Q: What does PBE0-D3(BJ)/SMD//B3LYP-D4 with 12 explicit outer waters give for the reaction [Au(C2HO4)(H2O)3]²⁺ ⇌ [Au(C2O4)(H2O)2]⁺ + H2O + H⁺ in aqueous solution (ligand, in any protonation state: oxalate) (remark: the same calculation in ωB97M-V/SMD missed its lab check; the method's mean absolute error on like measurements is 2.2 log units; a species may have a lower form)?
A: The pKa at 25 °C is -7.6.

Task: estimate the ωB97M-V/SMD//B3LYP-D4 with 12 explicit outer waters result for the aqueous equilibrium [Sn(C6H6O7)(OH)2(H2O)2] ⇌ [Sn(C6H5O7)(OH)2(H2O)]⁻ + H2O + H⁺ (ligand, in any protonation state: citrate) (remark: this method missed its lab check; the method's mean absolute error on like measurements is 1.6 log units).
Answer: pKa at 25 °C -0.2 and standard Gibbs energy of reaction at 25 °C -1.0 kJ/mol

Q: What does r2SCAN-D4/SMD//B3LYP-D4 with 12 explicit outer waters give for the reaction [Ba(C2H6O7P2)(H2O)7](aq) ⇌ [Ba(C2H5O7P2)(H2O)6]⁻(aq) + H2O + H⁺(aq) (ligand, in any protonation state: 1-hydroxyethane-1,1-diphosphonate) (remark: the same calculation in ωB97M-V/SMD missed its lab check; the method's mean absolute error on like measurements is 2.6 log units)?
A: The pKa at 25 °C is 9.5.

Task: estimate the PBE0-D3(BJ)/SMD//B3LYP-D4 with 12 explicit outer waters result for the reaction [Mg(C3H3O4)(H2O)4]⁺(aq) ⇌ [Mg(C3H2O4)(H2O)4](aq) + H⁺(aq) (ligand, in any protonation state: malonate) (remark: the same calculation in ωB97M-V/SMD missed its lab check; the method's mean absolute error on like measurements is 2.2 log units).
Answer: pKa at 25 °C 4.6

Q: What does ωB97M-V/SMD//B3LYP-D4 with no outer waters and a literature proton hydration energy give for the reaction [Pb(CH2N5)(H2O)4]⁺(aq) ⇌ [Pb(CH2N5)(OH)(H2O)3](aq) + H⁺(aq) (ligand, in any protonation state: 5-aminotetrazolate) (remark: this method missed its lab check; the method's mean absolute error on like measurements is 4.1 log units)?
A: The pKa at 25 °C is 7.8 and the standard Gibbs energy of reaction at 25 °C is 44.7 kJ/mol.

Q: What does ωB97M-V/SMD//B3LYP-D4 with no outer waters and a literature proton hydration energy give for the aqueous equilibrium [As(C3H3O4)(OH)2] ⇌ [As(C3H2O4)(OH)2]⁻ + H⁺ (ligand, in any protonation state: malonate) (remark: this method missed its lab check; the method's mean absolute error on like measurements is 4.1 log units)?
A: The pKa at 25 °C is 5.3 and the standard Gibbs energy of reaction at 25 °C is 30.4 kJ/mol.

Task: estimate the PBE0-D3(BJ)/SMD//B3LYP-D4 with no outer waters and a literature proton hydration energy result for the aqueous equilibrium [Hf(C2O4)2(H2O)4] ⇌ [Hf(C2O4)2(OH)(H2O)2]⁻ + H2O + H⁺ (ligand, in any protonation state: oxalate) (remark: the same calculation in ωB97M-V/SMD missed its lab check; the method's mean absolute error on like measurements is 4.1 log units).
Answer: pKa at 25 °C -1.8

Task: estimate the r2SCAN-D4/SMD//B3LYP-D4 with no outer waters and a literature proton hydration energy result for the proton dissociation step [Cr(C4H5O6)(H2O)4]^2+ <=> [Cr(C4H4O6)(H2O)4]^+ + H^+ in water (ligand, in any protonation state: L-tartrate) (remark: the same calculation in ωB97M-V/SMD missed its lab check; the method's mean absolute error on like measurements is 4.0 log units).
Answer: pKa at 25 °C -9.0

Task: estimate the ωB97M-V/SMD//B3LYP-D4 with no outer waters and a literature proton hydration energy result for the reaction [Co(C6H6O7)(H2O)3]⁺(aq) ⇌ [Co(C6H5O7)(H2O)3](aq) + H⁺(aq) (ligand, in any protonation state: citrate) (remark: this method missed its lab check; the method's mean absolute error on like measurements is 4.1 log units; a species may have a lower form).
Answer: pKa at 25 °C -5.6 and standard Gibbs energy of reaction at 25 °C -32.1 kJ/mol

Q: What does ωB97M-V/C-PCM//B3LYP-D4 with no outer waters and a literature proton hydration energy give for the reaction [Hf(C6H4O2)(H2O)6]²⁺ ⇌ [Hf(C6H4O2)(OH)(H2O)4]⁺ + H2O + H⁺ in aqueous solution (ligand, in any protonation state: catecholate) (remark: the same calculation in ωB97M-V/SMD missed its lab check)?
A: The pKa at 25 °C is -8.5.

Task: estimate the ωB97M-V/C-PCM//B3LYP-D4 with no outer waters and a literature proton hydration energy result for the proton dissociation step [Cr(H3SiO4)(H2O)5]^2+ <=> [Cr(H3SiO4)(OH)(H2O)4]^+ + H^+ in water (ligand, in any protonation state: silicate) (remark: the same calculation in ωB97M-V/SMD missed its lab check).
Answer: pKa at 25 °C -5.4

Task: estimate the ωB97M-V/C-PCM//B3LYP-D4 with no outer waters and a literature proton hydration energy result for the reaction [Ge(C2H4NO2)2(OH)2] + H2O ⇌ [Ge(C2H4NO2)2(OH)3]⁻ + H⁺ in aqueous solution (ligand, in any protonation state: glycinate) (remark: the same calculation in ωB97M-V/SMD missed its lab check).
Answer: pKa at 25 °C 12.9

Task: estimate the ωB97M-V/C-PCM//B3LYP-D4 with no outer waters and a literature proton hydration energy result for the reaction [Fe(CH2N5)(H2O)5]⁺(aq) ⇌ [Fe(CH2N5)(OH)(H2O)4](aq) + H⁺(aq) (ligand, in any protonation state: 5-aminotetrazolate) (remark: the same calculation in ωB97M-V/SMD missed its lab check).
Answer: pKa at 25 °C 7.2

Task: estimate the ωB97M-V/SMD//B3LYP-D4 with 12 explicit outer waters plus a DLPNO-CCSD(T) correction found without them result for the aqueous equilibrium [B(C6H6O7)(OH)(H2O)] ⇌ [B(C6H5O7)(OH)]⁻ + H2O + H⁺ (ligand, in any protonation state: citrate) (remark: the same calculation in ωB97M-V/SMD missed its lab check; the method's mean absolute error on like measurements is 1.9 log units).
Answer: pKa at 25 °C 1.7

Q: What does r2SCAN-D4/SMD//B3LYP-D4 with no outer waters and a literature proton hydration energy give for aqueous dissociation ([Hg(C3H4N2)(H2O)5]^2+ = [Hg(C3H4N2)(OH)(H2O)]^+ + 3 H2O + H^+) (ligand, in any protonation state: imidazole) (remark: the same calculation in ωB97M-V/SMD missed its lab check; the method's mean absolute error on like measurements is 4.0 log units)?
A: The pKa at 25 °C is -4.8.

Q: What does ωB97M-V/C-PCM//B3LYP-D4 with no outer waters and a literature proton hydration energy give for the proton dissociation step [Au(NO3)(H2O)3]^2+ <=> [Au(NO3)(OH)(H2O)2]^+ + H^+ in water (ligand, in any protonation state: nitrate) (remark: the same calculation in ωB97M-V/SMD missed its lab check)?
A: The pKa at 25 °C is -25.5.

Q: What does DLPNO-CCSD(T)/CBS//B3LYP-D4 plus ωB97M-V/SMD solvation with no outer waters and a literature proton hydration energy give for the reaction [Ge(H3SiO4)2(OH)2] + H2O ⇌ [Ge(H3SiO4)2(OH)3]⁻ + H⁺ in aqueous solution (ligand, in any protonation state: silicate) (remark: the same calculation in ωB97M-V/SMD missed its lab check; the method's mean absolute error on like measurements is 4.4 log units)?
A: The pKa at 25 °C is 10.2.

Task: estimate the r2SCAN-D4/SMD//B3LYP-D4 with 12 explicit outer waters result for the acid–base equilibrium [Au(C3H4N2)(H2O)3]³⁺ ⇌ H⁺ + [Au(C3H4N2)(OH)(H2O)2]²⁺ in aqueous medium (ligand, in any protonation state: imidazole) (remark: the same calculation in ωB97M-V/SMD missed its lab check; the method's mean absolute error on like measurements is 2.6 log units).
Answer: pKa at 25 °C -2.4

Q: What does ωB97M-V/SMD//B3LYP-D4 with no outer waters and a literature proton hydration energy give for the reaction [Ag(C2H7NO)(H2O)]⁺(aq) ⇌ [Ag(C2H7NO)(OH)](aq) + H⁺(aq) (ligand, in any protonation state: ethanolamine) (remark: this method missed its lab check; the method's mean absolute error on like measurements is 4.1 log units)?
A: The pKa at 25 °C is 10.3 and the standard Gibbs energy of reaction at 25 °C is 58.9 kJ/mol.

Q: What does ωB97M-V/SMD//B3LYP-D4 with 12 explicit outer waters give for the formation of neutral [Co(C2H5O7P2)(H2O)3] plus H2O and H⁺ from the [Co(C2H6O7P2)(H2O)4]⁺ cation in water (ligand, in any protonation state: 1-hydroxyethane-1,1-diphosphonate) (remark: this method missed its lab check; the method's mean absolute error on like measurements is 1.6 log units; a ligand is largely a radical, so the oxidation state is only formal)?
A: The pKa at 25 °C is 1.7 and the standard Gibbs energy of reaction at 25 °C is 9.8 kJ/mol.

Task: estimate the ωB97M-V/C-PCM//B3LYP-D4 with no outer waters and a literature proton hydration energy result for the aqueous equilibrium [Mn(C2H3O2)(H2O)4]⁺ + H2O ⇌ [Mn(C2H3O2)(OH)(H2O)4] + H⁺ (ligand, in any protonation state: acetate) (remark: the same calculation in ωB97M-V/SMD missed its lab check).
Answer: pKa at 25 °C 10.3

Q: What does ωB97M-V/SMD//B3LYP-D4 with 12 explicit outer waters give for the aqueous equilibrium [Ce(C4H5O6)(H2O)6]²⁺ ⇌ [Ce(C4H4O6)(H2O)6]⁺ + H⁺ (ligand, in any protonation state: L-tartrate) (remark: this method missed its lab check; the method's mean absolute error on like measurements is 1.6 log units)?
A: The pKa at 25 °C is 5.2 and the standard Gibbs energy of reaction at 25 °C is 29.9 kJ/mol.

Task: estimate the ωB97M-V/C-PCM//B3LYP-D4 with no outer waters and a literature proton hydration energy result for the proton dissociation step [Cr(CH3N5)(OH)(H2O)4]^2+ <=> [Cr(CH3N5)(OH)2(H2O)3]^+ + H^+ in water (ligand, in any protonation state: 5-aminotetrazolate) (remark: the same calculation in ωB97M-V/SMD missed its lab check).
Answer: pKa at 25 °C -2.0

Task: estimate the ωB97M-V/SMD//B3LYP-D4 with no outer waters and a literature proton hydration energy result for the dissociation of aqueous [Au(CH2N5)(H2O)] into H⁺ and [Au(CH2N5)(OH)]⁻ (ligand, in any protonation state: 5-aminotetrazolate) (remark: this method missed its lab check; the method's mean absolute error on like measurements is 4.1 log units).
Answer: pKa at 25 °C 4.0 and standard Gibbs energy of reaction at 25 °C 22.9 kJ/mol